{"formula": "isolated Mo adatom on W(110) with 25% Ge in the top layer", "xc": "RPBE", "remark": "not checked against measurements; the adatom is metastable, as it's lower once it enters or rearranges the surface; the added element's arrangement is assumed", "adatom migration barrier for hopping in the most favorable direction [eV]": 0.871, "exchange diffusion barrier with a surface atom [eV]": 0.315}
{"formula": "single Ir adatom on a pseudomorphic monolayer Ir film on Ru(0001)", "xc": "DFT-PBEsol", "remark": "not checked against measurements; the added element's arrangement is assumed", "adatom migration barrier for hopping in the most favorable direction [eV]": 0.382}
{"formula": "single Ru adatom on Rh(111) covered by one pseudomorphic Co layer", "xc": "DFT-PBEsol", "remark": "not checked against measurements; it's partly embedded in the top layer; functionals disagree on its spin; the added element's arrangement is assumed", "adatom migration barrier for hopping in the most favorable direction [eV]": 0.497}
{"formula": "a single Hf adatom on Cu(100)", "xc": "DFT-PBEsol", "remark": "the same calculation in r2SCAN+rVV10 missed its lab check on barriers", "adatom migration barrier for hopping in the most favorable direction [eV]": 0.591, "exchange diffusion barrier with a surface atom [eV]": 0.740}
{"formula": "isolated Ru adatom on Mo(110) under 3% biaxial compressive strain", "xc": "RPBE", "remark": "not checked against measurements", "adatom migration barrier for hopping in the most favorable direction [eV]": 0.716}
{"formula": "isolated Cu adatom on Ir(111) covered with 0.25 ML of O", "xc": "RPBE", "remark": "not checked against measurements; the added element's arrangement is assumed", "adatom migration barrier for hopping in the most favorable direction [eV]": 0.354}
{"formula": "one Pd atom adsorbed on clean p(2×2)-reconstructed Si(100) with asymmetric dimers", "xc": "DFT-PBEsol", "remark": "the same calculation in r2SCAN+rVV10 missed its lab check on barriers", "adatom migration barrier for hopping in the most favorable direction [eV]": 0.648, "E_a for hopping along the second-fastest diffusion direction [eV]": 0.850}
{"formula": "single Mo adatom on Ta(110) covered by one pseudomorphic W layer", "xc": "r2SCAN+rVV10", "remark": "not checked against measurements; the added element's arrangement is assumed", "adatom migration barrier for hopping in the most favorable direction [eV]": 0.950}
{"formula": "a single Ru adatom on Co(0001) with a quarter monolayer of C", "xc": "r2SCAN+rVV10", "remark": "not checked against measurements; the adatom is metastable, as it's lower once it enters or rearranges the surface; it may sink or react before it hops; the added element's arrangement is assumed", "adatom migration barrier for hopping in the most favorable direction [eV]": 1.549}
{"formula": "a single Fe adatom on graphene", "xc": "rev-vdW-DF2", "remark": "the same calculation in r2SCAN+rVV10 missed its lab check on barriers; assumes that the spin changes freely along the path; functionals disagree on its spin", "adatom migration barrier for hopping in the most favorable direction [eV]": 0.411}